{"compound": "NbTaC", "space_group": "No. 156", "method": "LDA", "remark": "doubtful", "Fermi-surface average of vF [10⁵ m/s]": 2.896}
{"compound": "SrSi2", "space_group": "No. 191", "method": "WC", "Fermi-surface average of vF [10⁵ m/s]": 6.218}
{"compound": "ordered Hf0.5Ti0.5Ge", "space_group": "No. 38", "system": "+2% biaxial strain parallel to (001)", "method": "PBE", "remark": "doubtful", "Fermi-surface average of vF [10⁵ m/s]": 3.571}
{"compound": "VHfN2", "space_group": "No. 187", "method": "PBEsol", "remark": "doubtful", "Fermi-surface average of vF [10⁵ m/s]": 3.342}